Simulation summary

Crystal & Case & Functional & Remark & ⁶⁹Ga isotropic hyperfine coupling [MHz] & Anisotropic part (A∥ − a_iso)/2 of the ⁶⁹Ga hyperfine interaction [MHz] \\
\hline
GaN & Fe_Ga–F_N, charge +1, spin 2, about Cs symmetry, nucleus: Ga with 4 N at 1.91 to 1.95 Å, 3.31 Å from the atom with the most spin & PBEsol on HSE06 geometries & the isotropic part lacks core polarization & 14.5 & 1.41 \\